DFT results

At the r²SCAN+rVV10 level, initially bare a-HfO₂ with 2.5 HF adsorbed per nm² (1.20 nm² cell) (remark: a rebuilt layer, which a real surface needn't reach; one patch of a glass that a learned potential made) shows an average Bader charge on added F atoms coordinated to 2 Hf of -0.78 e and a mean length of the F-Hf bonds formed by added F with Hf coordination number 2 of 2.131 Å.

According to rev-vdW-DF2//r²SCAN+rVV10, the reaction OH* + CF3COOH → O2CCF3* + H2O (surface group's replacement) on hydroxylated α-cristobalite SiO₂(101) with 4.9 single silanols per nm² (1.63 nm² cell) (remark: not checked against measurements) has an adsorption energy before reaction (negative if bound) of -0.82 eV, a ΔE_rxn from the separated reactants to the separated products of 0.13 eV, an overall reaction energy at the best site found, separated reactants to separated products of 0.06 eV, an E_rxn with the gaseous product still adsorbed, relative to the separated reactants of -0.35 eV and a product desorption energy of 0.48 eV.

According to ωB97M-V//ωB97X-D3(BJ), gaseous Cr(CO)3⁺ (cation of: tricarbonylchromium) has a lowest-energy spin multiplicity of 6.

According to DFT-r2SCAN, an In atom (bonded to 5 O; 3.00 Å from the defect) at an O vacancy (charge +2; the missing O was bonded to 3 In; nearest metals In at 2.3 Å, In at 2.5 Å, In at 3.0 Å, In at 3.2 Å and In at 3.3 Å) in non-crystalline In–Ga–Zn oxide with [In]:[Ga]:[Zn] = 5:1:6 (remark: such values missed their lab check, which had only other elements; a learned potential made the glass; includes a lasting rearrangement of the glass) has a ¹¹⁵In quadrupolar coupling constant C_Q of 198 MHz and an EFG asymmetry parameter η of 0.25.

According to PBE0-D3(BJ)/SMD//B3LYP-D4, the nucleophilic cleavage by F⁻ of the Si–N bond in the Si(OH)₃-NH₂ cluster model of Si3N4 in aqueous media (3 further explicit waters, etchant at 1 mol/L, associative path) (remark: this method missed its lab check; ωB97M-V's Si-N barriers are far below those from measured etch rates) has an activation free energy at 25 °C (largest rise from the reactants or any earlier minimum) of 41.6 kJ/mol and a base-10 logarithm of the per-bond Eyring rate in s⁻¹ at 25 °C and an etchant concentration of 1 mol L⁻¹ of 5.5.

According to DFT-PBEsol, tetragonal (P42/nmc) Hf0.5Zr0.5O2 with S on 3.12% of the anion sites (stress-free, one quasi-random Hf16Zr16O62S2 cell) (remark: the same calculation in r2SCAN+rVV10 missed its lab check; the tetragonal cell is distorted, and is tetragonal only on average) has a total energy difference with respect to the polar Pca2_1 polymorph of 47.6 meV per formula unit.

At the r²SCAN+rVV10 level, Hf-doped rutile TiO₂ (1 Hf replacing Ti in 8 formula units) ((001) film at -2% biaxial strain, space group C2/m) (remark: not checked against measurements) shows an oxygen character of the valence-band-edge states of 0.99 and a relative contribution of Ti orbitals to the CB edge of 0.95.

According to r²SCAN+rVV10, the etch step (*Ge)2(*SiF)GeF + H(g) → (*Ge)2GeHF + *SiF• (H• breaking the Ge-Si dimer bond, from the Ge side) on Si₀.₅Ge₀.₅(100)-(2×1), with one F on each dimer atom (1.22 nm² cell) (remark: not checked against measurements; one random arrangement of the alloy) has a ΔE from the separated reactants to the product of -1.32 eV and a reaction energy relative to the separated reactants, at the most favorable site found of -1.46 eV.

At the DFT-HSE06 level, Ga_{Zn}-v_{Zn} in IGZO (InGaZnO₄) (P2/m) (Ga and Zn ordered in rows, charge 0, spin 1/2, about Cs symmetry, nucleus: In with 6 O at 2.12 to 2.22 Å, 2.22 Å from the atom with the most spin) (remark: this charge is never the stable one) shows an e²Qq/h of ¹¹⁵In of 150 MHz, an EFG asymmetry parameter η of 0.37, a Voronoi atomic spin population ρ of -0.005 electrons, a N_s↑ − N_s↓ in the atom's PAW sphere of -0.006 electrons, a N_p↑ − N_p↓ in the atom's PAW sphere of -0.006 electrons and a d contribution to the site's PAW-sphere spin magnetisation of 0.003 electrons.

According to r²SCAN-D4//ωB97X-D3(BJ), gaseous MoCl3(OiPr)⁻ (quartet, anion of: trichloro(isopropoxo)molybdenum) (remark: the doublet is spin-contaminated, so the true gap may differ much) has a doublet-state electronic energy with respect to the quartet state of 0.58 eV.

According to rev-vdW-DF2, the reaction OSiO* → SiO* + O* on Al-terminated θ-CuAl2(001) has a stretched O-Si bond length in the TS geometry (bond breaking) of 2.60 Å, an imaginary frequency of the transition state (magnitude, rigid slab) of 38 cm-1, a net atomic Bader charges summed over the adsorbate in the transition state of -2.48 e and a zero-point energy correction to the forward activation energy of -0.03 eV.

According to rev-vdW-DF2, EtCp adsorbed on Ru(10-11) (remark: this method missed its lab check) has a formation energy ΔE_f with respect to gaseous CH₄ and H₂ of 4.25 eV.

At the PW6B95-D3(BJ)//ωB97X-D3(BJ) level, the gas-phase insertion BBr3 + SiCl2 → BBr2SiBrCl2 shows an enthalpy of reaction at 298 K of -152.5 kJ/mol.

According to RPBE + transition-state theory with r²SCAN vibrations, the titanium adatom on the aluminum-terminated (001) face of D022-type Al₃Ti (ideal cut, lowest-energy termination) (remark: the same calculation in r2SCAN missed its lab check on pure metals' adatoms; its lowest form is Ti on Al's site plus Al adatom; uses lower magnetic states in which it wasn't relaxed) has a log10 D of the defect itself, not weighted by its concentration, in cm²/s at 300 °C of -16.4, a log10(δD_s / cm³ s⁻¹) at 100 °C, stoichiometric crystal of -51.2, a log10(δD_s / cm³ s⁻¹) at 300 °C, stoichiometric crystal of -36.4 and a log10(δD_s / cm³ s⁻¹) at 400 °C, stoichiometric crystal of -32.2.

At the r²SCAN+rVV10//rev-vdW-DF2 level, the reaction SiH3* → SiH2* + H* on Mo(321) (remark: not checked against measurements) shows a reaction energy E_rxn, non-interacting separate adsorbates of -0.52 eV.

At the rev-vdW-DF2 level, SiCl₂ on CO-precovered Rh(111) (7.9 CO/nm²) (1.01 nm² cell) (remark: this method missed its lab check on clean surfaces) shows a surface binding energy of the adsorbate, E_b (negative if bound) of -2.87 eV and a change in E_ads with respect to the pristine surface (positive = less strongly bound) of 0.54 eV.

According to HSE06 on r²SCAN geometries, an O atom (bonded to 1 Ga and 2 Zn at 1.83 to 1.92 Å) in amorphous Ga-Zn oxide (Ga:Zn = 1:5) (defect-free, quenched sample 2) (remark: such values missed their lab check; a learned potential made the glass) has an electric quadrupole coupling constant C_Q of the O-17 nucleus of 4.93 MHz.

At the PBE0-D3(BJ) level, the gas-phase reaction ZrCl2(NMe2)2 → ZrCl2(NMe2) + NMe2 shows a d_reactant(Zr-N), leaving ligand of 1.999 Å, an overall Wiberg-Mayer bond order between the leaving ligand and the rest of the complex of 1.07, an inverse compliance constant of the breaking bond of 327 N/m, a Q_Bader(L), L = leaving ligand, reactant geometry of -0.50 e and an electronic dissociation energy to frozen fragments of 392 kJ/mol.

At the r²SCAN + defect scattering theory level, interstitial N in Pt2Si (I4/mmm) (remark: not checked against measurements; another form has nearly the same energy) shows an average residual resistivity per at.% over crystal directions, dilute limit of 19.9 μΩ cm per at.%, an a-axis residual resistivity per atomic percent in the dilute limit of 24.3 μΩ cm per at.% and a Δρ_0,c per at.% in the dilute limit of 11.2 μΩ cm per at.%.

At the r²SCAN+rVV10 level, polar orthorhombic (Pca21) HfO₂ with Ca on 3.12% of the cation sites and compensating vacancies on 1.56% of the O sites ((111) film at +2% biaxial strain, one quasi-random Hf31CaO63 cell) (remark: not checked against measurements) shows a mean static relative permittivity at constant strain of 23.1, a through-thickness static dielectric constant at fixed strain of 21.9, an average high-frequency dielectric constant ε_∞ of 4.66, a long-axis (a) static dielectric constant, strain-clamped of 20.0, a static dielectric constant along b at fixed strain of 24.7 and a polar-axis (c) static dielectric constant, strain-clamped of 24.7.

At the r²SCAN + one-dimensional multiphonon theory with HSE06 coupling level, the Cr_{Si} defect in beta-silicon nitride (P6₃/m) (net spin 1 μB at charge +1 and 2 μB at charge 0) (remark: from an extrapolated curve; such values missed their lab check badly, and real capture can be far faster) shows a hole trapping cross-section at 300 K, direct multiphonon mechanism, trap charge 0 before capture of 2.3e-17 cm².

According to r²SCAN+rVV10, one strontium atom on free-standing graphene with a double vacancy whose 4 edge atoms are replaced by oxygen (remark: this method missed its lab check; the highest hop lies on one face, not in the crossing) has a ΔE_TS for atom permeation, referenced to the gas-phase atom of -1.16 eV, a transition-state energy for passing through the sheet, relative to bulk Sr of 0.82 eV and an energy of the penetration transition state referenced to the adatom on the pristine sheet of 0.10 eV.

According to TASK on r²SCAN geometries, heavily fluorine-doped β-Ga₂O₃ (C2/m) with dopants occupying 5.56% of the oxygen sites (3.2×10²¹ atoms/cm³) (periodic array of neutral dopants, site beside 3 Ga (1 of them tetrahedral), at the undoped r2SCAN lattice, site symmetry m, no spin-orbit coupling) (remark: not checked against measurements; another form is close in energy, and other methods may prefer it) has an impurity scattering potential for electrons (rms matrix element times cell volume) at q = 0.87 Å⁻¹ and 1.74 eV from the conduction band edge of 43 eV Å³.

According to HSE06 on r²SCAN+rVV10 geometries, zinc blende GaN with Lu on 25% of the cation sites (stress-free, one quasi-random Ga36Lu12N48 cell) (remark: not checked against measurements) has an energy relative to the wurtzite-type (B4) structure of 71.2 meV per formula unit.

At the LAK on r²SCAN geometries level, a Zn atom (bonded to 4 O; 3.69 Å from the defect) at interstitial H (charge -1; as a hydroxyl; nearest metals Zn at 2.4 Å, Zn at 2.4 Å, Ga at 3.1 Å, In at 3.4 Å and Ga at 3.4 Å) in amorphous In-Ga-Zn oxide (In:Ga:Zn = 1:1:4) (remark: such values missed their lab check; a learned potential made the glass; metals trap two of the electrons, and in HSE06 such forms are almost never as stable as charge +1) shows a nuclear quadrupole coupling constant C_Q of ⁶⁷Zn of -17.4 MHz.

At the rev-vdW-DF2 level, the reaction CH4* → CH3* + H* on Ni/Si-terminated NiSi(111) (remark: this method missed its lab check) shows a reaction barrier measured from the adsorbed reactant of 1.20 eV and an energy of the activated complex relative to the reactant in the gas phase of 1.05 eV.

At the DFT-r2SCAN level, P63mc ZnO containing 2.6×10²¹ cm⁻³ of Mo_Zn substitutional defects (6.25% of Zn sites) (periodic array of neutral dopants, at the undoped r2SCAN lattice, no spin-orbit coupling) (remark: the same calculation in HSE06 missed its lab check) shows a Drude effective mass in the c direction of the dopant-free host with the same number of electrons in rigid bands of 0.570 mₑ and an optical effective mass perpendicular to the c axis (undoped host, rigid bands, same electron concentration) of 0.592 mₑ.

According to DFT-PBEsol, t-ZrO₂ (P42/nmc) (clamped to the polar phase's (001) plane at -1% biaxial strain, in its own lowest orientation) (remark: the same calculation in r2SCAN+rVV10 missed its lab check) has a ΔE vs. polar Pca21 film of 25.1 meV per formula unit.

According to optB88-vdW//rev-vdW-DF2, the reaction SiH2N(CH3)2* → N(CH3)2* + SiH2* on Si-terminated tetragonal WSi2(112) (remark: not checked against measurements) has a reaction energy E_rxn, non-interacting separate adsorbates of 0.06 eV.

According to HSE06 on r²SCAN+rVV10 geometries, polar orthorhombic (Pca21) Hf0.5Zr0.5O2 with Gd on 6.25% of the cation sites and compensating vacancies on 1.56% of the O sites ((111) film at 0% biaxial strain, one quasi-random Hf15Zr15Gd2O63 cell, uniform polarization reversal with the polar and spacer layers swapping roles) (remark: not checked against measurements) has a polarization switching barrier of 46.1 meV per formula unit.

At the B3LYP-D4/C-PCM with no outer waters level, aqueous [Co(NO3)(H2O)5]²⁺ (octahedral, singlet, ligand bound by 1 O; ligand, in any protonation state: nitrate) shows a length of the O–H bond to the most positive H atom of 0.976 Å, an E_ZPE of 387.7 kJ/mol and a co-ordination number of the cobalt centre of 6.

According to ωB97M-V//ωB97X-D3(BJ), the bimolecular gas-phase exchange WCl₆ + AlI₃ → WCl₅I + AlClI₂ (remark: not checked against measurements) has an enthalpy of reaction at 298 K of 3.7 kJ/mol, a ΔG of reaction at 100 °C and 1 bar of -6.2 kJ/mol, a ΔG of reaction at 200 °C and 1 bar of -8.7 kJ/mol, a ΔG of reaction at 300 °C and 1 bar of -11.3 kJ/mol and a ΔG of reaction at 400 °C and 1 bar of -13.9 kJ/mol.